We ran PBEsol on VMn2 (space group #12) and found that its density of states N(E) averaged over approximately EF ± 0.2 eV is 1.215 states/eV per atom, its spin polarization around the Fermi energy is 5.23 %, its Hill shear modulus is 126.3 GPa, its VRH Young's modulus is 327.6 GPa, its maximum site-projected spin moment is 0.152 μB and its ν (Hill average) is 0.297.